WMoSTe3 (P3m1) was studied in rVV10, where its cell parameter a equals 3.492 Å and its c equals 13.82 Å.